DFT results

## (0001) surface of α-Al2O3, hydroxylated with 15.3 bridging OH per nm², reaction O-H* + O-Al(iBu)2* → (O)2Al(iBu)* + isobutane (later ligand exchange; following O-H* + Al(iBu)3 → O-Al(iBu)2* + isobutane; the grafted Al is bonded to one O and one OH of the surface), A_cell = 1.37 nm²
HSE06-D3(BJ)//r2SCAN+rVV10 results
E_LUMO of the reacted slab vs. vacuum (any gas-phase product removed): -0.87 eV